RPBE at r2SCAN's lattice predicts that the (N_i + N_i) complex in gallium nitride (charge +1, C1 symmetry) has an average distance of 2 N neighbors from the other of the two N atoms in the defect of 1.381 angstrom and a mean distance from N to 2 N neighbours for one of the defect's two N of 1.383 angstrom.